DFT results

r2SCAN+rVV10 shifted to the HSE06 gap run on C5H4O3N2 [Cmc2_1, no. 36] finished: long-wavelength index of refraction = 1.79, ε_∞ = 3.21, real part of the complex refractive index at 589 nm = 1.84, long-wavelength birefringence = 0.562, birefringence Δn at 589 nm = 0.626, Abbe's number = 24
r2SCAN+rVV10 run on C8H2Ag5N5O9 [P-1] finished: ΔH_f = 0.08 eV per atom
HSE06 run on Mg4Cu11O15 [Pm, no. 6] finished: computed band gap = 3.15 eV
r²SCAN run on TiBi3Ag3S8 [R-3m, no. 166] finished: C11 = 114 GPa, C12 = 43.8 GPa, C13 = 42.9 GPa, C33 = 72.2 GPa, C44 = 10.6 GPa, C14 = -2.7 GPa